Calculations on TlInS2-III(11-20) surface [#194] (5.7 Å film) with DFT-PBEsol yield a surface energy of 0.46 J/m2.

With PBE+D3, we obtain for monoclinic InGaAlSb3(0 1 0) surface [#8] (19.9 Å film) (remark: doubtful: it includes the strain energy of another functional's geometry) a surface energy of 0.59 J/m2.

Calculations on the (001) surface of CoNiSi4 [C2/m] (6.4 Å film) with DFT (LDA) yield a surface energy of 2.11 J/m2.

Calculations on 6H-ZnS(10-10) surface [#186] (4.4 Å film) with CHGNet 0.3.0 (machine-learned potential) yield a surface energy of 0.59 J/m2.